Computed values

compound; symmetry; method; result
tetragonal Al2Cu2Ni2TiZr; P-4m2, no. 115; r2SCAN meta-GGA; "interband part of Im ε(ω) at a photon energy of 3 eV 14; interband part of Im ε(ω) at a photon energy of 5 eV 10"
monoclinic BiZr3; P21/m, no. 11; r2SCAN meta-GGA; "interband part of Im ε(ω) at a photon energy of 3 eV 15; interband part of Im ε(ω) at a photon energy of 5 eV 11"
MgZr4Zn3; P4/mmm; r2SCAN meta-GGA; "interband part of Im ε(ω) at a photon energy of 3 eV 15; interband part of Im ε(ω) at a photon energy of 5 eV 5.8"
tetragonal Sn3AuPt4La2; P-4m2, no. 115; r2SCAN meta-GGA; "interband part of Im ε(ω) at a photon energy of 0.5 eV 60; interband part of Im ε(ω) at a photon energy of 0.75 eV 43; interband part of Im ε(ω) at a photon energy of 1 eV 29; interband part of Im ε(ω) at a photon energy of 1.25 eV 21; interband part of Im ε(ω) at a photon energy of 1.5 eV 15; interband part of Im ε(ω) at a photon energy of 2 eV 15"
rhombohedral Ag2Pt7Y3; R-3m, no. 166; r2SCAN meta-GGA; "interband part of Im ε(ω) at a photon energy of 0.5 eV 84; interband part of Im ε(ω) at a photon energy of 0.75 eV 59; interband part of Im ε(ω) at a photon energy of 1 eV 44; interband part of Im ε(ω) at a photon energy of 1.25 eV 37; interband part of Im ε(ω) at a photon energy of 1.5 eV 31; interband part of Im ε(ω) at a photon energy of 2 eV 22"
rhombohedral Sc2CS; R-3m, no. 166; r2SCAN meta-GGA; "interband part of Im ε(ω) at a photon energy of 3 eV 7.9; interband part of Im ε(ω) at a photon energy of 5 eV 7.9"
Rh2CuZn3; P4/mmm; r2SCAN meta-GGA; "interband part of Im ε(ω) at a photon energy of 3 eV 9.9; interband part of Im ε(ω) at a photon energy of 5 eV 6.8"
rhombohedral Al2IrLa; R-3m, no. 166; r2SCAN meta-GGA; "interband part of Im ε(ω) at a photon energy of 0.5 eV 40; interband part of Im ε(ω) at a photon energy of 0.75 eV 14; interband part of Im ε(ω) at a photon energy of 1 eV 23; interband part of Im ε(ω) at a photon energy of 1.25 eV 19; interband part of Im ε(ω) at a photon energy of 1.5 eV 16; interband part of Im ε(ω) at a photon energy of 2 eV 11"
Sr2Au3SnGe4; P-4m2; r2SCAN meta-GGA; "interband part of Im ε(ω) at a photon energy of 3 eV 14; interband part of Im ε(ω) at a photon energy of 5 eV 5.7"
BaAg3Al5; Cmcm; r2SCAN meta-GGA; "interband part of Im ε(ω) at a photon energy of 0.5 eV 53; interband part of Im ε(ω) at a photon energy of 0.75 eV 45; interband part of Im ε(ω) at a photon energy of 1 eV 44; interband part of Im ε(ω) at a photon energy of 1.25 eV 36; interband part of Im ε(ω) at a photon energy of 1.5 eV 31; interband part of Im ε(ω) at a photon energy of 2 eV 26"
Y4Rh9Ga5; R-3m; r2SCAN meta-GGA; "interband part of Im ε(ω) at a photon energy of 3 eV 9.4; interband part of Im ε(ω) at a photon energy of 5 eV 7.7"
monoclinic AgCu3; C2/m, no. 12; r2SCAN meta-GGA; "interband part of Im ε(ω) at a photon energy of 3 eV 6.3; interband part of Im ε(ω) at a photon energy of 5 eV 5.2"
cubic TaH2; Fm-3m, no. 225; r2SCAN meta-GGA; "interband part of Im ε(ω) at a photon energy of 0.5 eV 26; interband part of Im ε(ω) at a photon energy of 0.75 eV 17; interband part of Im ε(ω) at a photon energy of 1 eV 16; interband part of Im ε(ω) at a photon energy of 1.25 eV 15; interband part of Im ε(ω) at a photon energy of 1.5 eV 15; interband part of Im ε(ω) at a photon energy of 2 eV 15"
cubic IrSr2; Fm-3m, no. 225; r2SCAN meta-GGA; "interband part of Im ε(ω) at a photon energy of 0.5 eV 0.00; interband part of Im ε(ω) at a photon energy of 0.75 eV 0.00; interband part of Im ε(ω) at a photon energy of 1 eV 0.37; interband part of Im ε(ω) at a photon energy of 1.25 eV 11; interband part of Im ε(ω) at a photon energy of 1.5 eV 24; interband part of Im ε(ω) at a photon energy of 2 eV 8.9"
TaRu3; R-3m; r2SCAN meta-GGA; "interband part of Im ε(ω) at a photon energy of 3 eV 30; interband part of Im ε(ω) at a photon energy of 5 eV 12"
BaSrLa2; P4mm; r2SCAN meta-GGA; "interband part of Im ε(ω) at a photon energy of 0.5 eV 67; interband part of Im ε(ω) at a photon energy of 0.75 eV 48; interband part of Im ε(ω) at a photon energy of 1 eV 41; interband part of Im ε(ω) at a photon energy of 1.25 eV 34; interband part of Im ε(ω) at a photon energy of 1.5 eV 24; interband part of Im ε(ω) at a photon energy of 2 eV 13"
tetragonal CuAg2GeS4; I-4, no. 82; r2SCAN meta-GGA; "interband part of Im ε(ω) at a photon energy of 0.5 eV 20; interband part of Im ε(ω) at a photon energy of 0.75 eV 8.0; interband part of Im ε(ω) at a photon energy of 1 eV 4.2; interband part of Im ε(ω) at a photon energy of 1.25 eV 1.7; interband part of Im ε(ω) at a photon energy of 1.5 eV 1.0; interband part of Im ε(ω) at a photon energy of 2 eV 0.60"
Fe6CoRu; R-3m; r2SCAN meta-GGA; "interband part of Im ε(ω) at a photon energy of 0.5 eV 99; interband part of Im ε(ω) at a photon energy of 0.75 eV 71; interband part of Im ε(ω) at a photon energy of 1 eV 58; interband part of Im ε(ω) at a photon energy of 1.25 eV 45; interband part of Im ε(ω) at a photon energy of 1.5 eV 34; interband part of Im ε(ω) at a photon energy of 2 eV 23"
tetragonal Pd5HfMg4; P4/mmm, no. 123; r2SCAN meta-GGA; "interband part of Im ε(ω) at a photon energy of 0.5 eV 93; interband part of Im ε(ω) at a photon energy of 0.75 eV 33; interband part of Im ε(ω) at a photon energy of 1 eV 17; interband part of Im ε(ω) at a photon energy of 1.25 eV 11; interband part of Im ε(ω) at a photon energy of 1.5 eV 7.8; interband part of Im ε(ω) at a photon energy of 2 eV 8.5"
hexagonal NiLaSb; P63mc, no. 186; r2SCAN meta-GGA; "interband part of Im ε(ω) at a photon energy of 3 eV 11; interband part of Im ε(ω) at a photon energy of 5 eV 12"
monoclinic MnNbTi3; C2/m, no. 12; r2SCAN meta-GGA; "interband part of Im ε(ω) at a photon energy of 3 eV 21; interband part of Im ε(ω) at a photon energy of 5 eV 9.8"
hexagonal ZnNb4C3; P63/mmc, no. 194; r2SCAN meta-GGA; "interband part of Im ε(ω) at a photon energy of 3 eV 17; interband part of Im ε(ω) at a photon energy of 5 eV 9.4"
tetragonal FeMo2Ta3; P4/mmm, no. 123; r2SCAN meta-GGA; "interband part of Im ε(ω) at a photon energy of 0.5 eV 112; interband part of Im ε(ω) at a photon energy of 0.75 eV 65; interband part of Im ε(ω) at a photon energy of 1 eV 57; interband part of Im ε(ω) at a photon energy of 1.25 eV 33; interband part of Im ε(ω) at a photon energy of 1.5 eV 26; interband part of Im ε(ω) at a photon energy of 2 eV 24"
Mo5SiB2; I4/mcm; r2SCAN meta-GGA; "interband part of Im ε(ω) at a photon energy of 3 eV 14; interband part of Im ε(ω) at a photon energy of 5 eV 14"